Calculated properties

* bare (0001)-oriented β-Si3N4 surface, N atom (in C4H11NSi; bonded to 2 C and Si, and to Si of the surface) of reacted SiMe3(NMe2) (split into C4H11NSi (on N and Si), H (on N) and CH3 (on Si)), coverage 0.67 × 10¹⁴ cm⁻²: r2SCAN+rVV10 (remark: the surface is metastable, as it has a lower form; other products may be lower) distance from N to its nearest bonded C neighbour 1.50 angstrom, distance from N to its farthest bonded C neighbor 1.51 angstrom, nitrogen–silicon bond length 1.89 angstrom, bond length between adsorbate N and surface Si 1.84 angstrom, z − z(top heavy atom of the adsorbate-free surface) 1.3 angstrom
* bare MgO(100), C atom (bonded to 3 H and In; one of 3 alike) of intact adsorbed InMe3, coverage 0.71 per nm²: r2SCAN on r2SCAN+rVV10 geometries C Bader charge (ground state) -0.47 e, final-state partial charge on C from Bader analysis, including the charge of the core hole -1.21 e, core-hole-induced increase in the adsorbate's Bader electron count (overestimates CT) 0.12, range of initial-state C 1s core-level shifts among like atoms (max − min) 0.10 eV
* HCOOH on an otherwise clean Ru(0001) surface, molecular adsorption, coverage 0.99 nm⁻²: r2SCAN+rVV10 (remark: at best metastable, as a reacted form is lower in r2SCAN+rVV10) surface deformation energy 0.05 eV, adsorbate deformation energy 0.12 eV, interaction term of the adsorption energy, with adsorbate and surface in their deformed geometries -1.18 eV, non-local van der Waals contribution to the adsorption energy -0.26 eV, ΔZPE_ads 0.01 eV, highest normal-mode wavenumber of the adsorbate in the harmonic approximation 3091 1/cm
* MoOCl4* → MoCl4* + O* on Mo(110) precovered with 23.2 B/nm², surface cell area 1.12 nm²: rev-vdW-DF2 (remark: this method missed its lab check on clean surfaces' barriers; an earlier saddle may be higher) transition-state energy relative to the gas-phase reactant -0.99 eV